First-principles data

MnCuZnP2 (Cm, No. 8) was studied in r²SCAN+rVV10, where its density equals 5.27 g/cm³, its energy above competing phases equals 71 meV/atom, its cohesive energy equals 3.56 eV/atom and its states at Fermi level equals 0.27 per eV per atom. Within r²SCAN+rVV10, NbSeO4 (P2_1/c, No. 14) is found to have a formation energy of -1.85 eV per atom.